First-principles data

B3LYP-D4/C-PCM gives the 3rd TS of Al-As scission in AlAs wet etching (etchant HF, water solvent, cluster model Al(OH)₂(H₂O)-AsH₂) (3 further explicit waters, etchant at 1 mol/L, a path on which the metal first binds the new group; at this point: Al-As breaks) a Al-As distance (bond to the leaving group) of 2.803 Å and a magnitude of the imaginary frequency of 58 cm-1.